Simulation summary

According to r2SCAN shifted to the HSE06 gap, Ga₂YLaO₆ [Pmc2₁, #26] has a photon energy at which the direct absorption coefficient reaches 1 μm⁻¹ of 5.66 eV, a calculated blueshift of the absorption onset from the bandgap of 0.22 eV, a photon energy at which the direct absorption coefficient reaches 10 μm⁻¹ of 6.18 eV, a linear absorption coefficient (direct transitions, 589 nm) of 0.00 per μm and an ideal solar conversion efficiency of a 0.5 micron thick PV cell without phonon-assisted absorption of 0.0 %.
According to r2SCAN+U, FeCaF₄ [C2/c, #15] has an onset of opposite-spin states below the top of the valence band of 1.83 eV and an energy of the other spin channel's band edge above the conduction band minimum of 0.13 eV.